Calculated properties

Calculations on Fe2GaIr4Li (#123) with r²SCAN yield a density of 15.02 g/cm³, an energy above competing phases of 9 meV/atom, a cohesive energy of 5.59 eV/atom and a states at Fermi level of 0.25 per eV per atom.
Calculations on Al2Ru3Te (#129) with r²SCAN yield a density of 7.62 g/cm³, an energy above competing phases of 190 meV/atom, a cohesive energy of 5.11 eV/atom and a states at Fermi level of 0.87 per eV per atom.
Calculations on Ta2Th (#194) with r²SCAN yield a density of 14.50 g/cm³, an energy above competing phases of 114 meV/atom, a cohesive energy of 7.18 eV/atom and a states at Fermi level of 0.89 per eV per atom.
With r2SCAN+U, we obtain for Al2Ni8O11 (#164) a density of 5.78 g/cm³.